Crystal, Space group, Functional, Result, observed
Fe₆Ge₂Si, "P6̄2m, No. 189", DFT-r2SCAN, density 7.72 g/cm³; energy above competing phases 53 meV/atom; cohesive energy 4.57 eV/atom; states at Fermi level 0.33 per eV per atom, -
NaMgAlIrO₆, "C2, No. 5", r2SCAN+rVV10, density 4.89 g/cm³; cohesive energy 5.10 eV/atom, -
SnTaO₄, "P2/c, No. 13", r2SCAN+rVV10, density 7.92 g/cm³; energy above competing phases 77 meV/atom; cohesive energy 6.37 eV/atom, -
perovskite NdRhO3, Pnma, DFT-r2SCAN, density 8.05 g/cm³; energy above competing phases -67 meV/atom, -
NbSeF2, P-1, r2SCAN+rVV10, density 4.75 g/cm³; energy above competing phases 29 meV/atom; cohesive energy 5.22 eV/atom; states at Fermi level 0.17 per eV per atom, -
CsNdHgPo₃, "Cmcm, No. 63", r2SCAN+rVV10, density 7.67 g/cm³; energy above competing phases -32 meV/atom, -
MgCuZn₃, "P3̄m1, No. 164", DFT-r2SCAN, density 6.41 g/cm³; energy above competing phases 37 meV/atom; cohesive energy 2.13 eV/atom; states at Fermi level 0.22 per eV per atom, -
Ru₂IrO₇, "Pnma, No. 62", r2SCAN+rVV10, density 7.99 g/cm³; energy above competing phases 12 meV/atom; cohesive energy 5.14 eV/atom; states at Fermi level 0.23 per eV per atom, -
B₂O₃ (diboron trioxide), "P6₃, No. 173", r2SCAN+rVV10, density 1.11 g/cm³; energy above competing phases 103 meV/atom; cohesive energy 6.71 eV/atom, "B2O3 (amorphous): density 1.8 g/cm³; B2O3 (phase not stated): cohesive energy 3145.7 kJ/mol (298 K, enthalpy of atomisation at 298.15 K)"
LaPd6Si3, P63mc, DFT-r2SCAN, density 8.19 g/cm³; energy above competing phases 215 meV/atom; cohesive energy 4.85 eV/atom; states at Fermi level 0.23 per eV per atom, -
ZrSbAs, Pnma, r2SCAN+rVV10, density 7.19 g/cm³; energy above competing phases 162 meV/atom; cohesive energy 4.68 eV/atom; states at Fermi level 0.21 per eV per atom, -
Zr5Pt3C, P63/mcm, DFT-r2SCAN, density 10.93 g/cm³; energy above competing phases 55 meV/atom; cohesive energy 6.91 eV/atom; states at Fermi level 0.85 per eV per atom, -
Mg₂BeO₃, "Pmn2₁, No. 31", DFT-r2SCAN, density 3.43 g/cm³; energy above competing phases 39 meV/atom; cohesive energy 5.56 eV/atom, -
La₅P₃Te, "Cmcm, No. 63", DFT-HSE06, density 5.59 g/cm³, -
CrBi₃As, "C2/m, No. 12", r2SCAN+rVV10, density 8.96 g/cm³; energy above competing phases 74 meV/atom; cohesive energy 2.98 eV/atom; states at Fermi level 0.19 per eV per atom, -
GaNbWS5, P3, r2SCAN+rVV10, density 5.38 g/cm³; energy above competing phases 48 meV/atom; cohesive energy 5.17 eV/atom, -